Computed values

When an O dopant on a N site adjacent to a N vacancy in GaN (charge +1, spin 1/2, about Cs symmetry, nucleus: Ga with 3 N at 1.94 to 1.98 Å, 2.91 Å from the atom with the most spin) is calculated with DD-PBE0 on HSE06 geometries (remark: the isotropic part lacks core polarization), the isotropic hf interaction constant a of ⁶⁹Ga is 52.2 MHz and the anisotropic part (A∥ − a_iso)/2 of the ⁶⁹Ga hyperfine interaction is 13.1 MHz.

We ran DFT-HSE06 on a Be dopant on a Ga site adjacent to a Sn dopant on a Ga site in monoclinic Ga2O3 (charge +1, spin 1/2, on the Ga site with 4 O at a mean 1.84 Å and the Ga site with 6 O at a mean 2.00 Å, about Cs symmetry, nucleus: Ga with 4 O at 1.83 to 1.88 Å, 3.36 Å from the atom with the most spin, mean of 2 alike) (remark: the isotropic part lacks core polarization) and found that its isotropic hf interaction constant a of ⁶⁹Ga is -3.13 MHz and its anisotropic part (A∥ − a_iso)/2 of the ⁶⁹Ga hyperfine interaction is 0.42 MHz.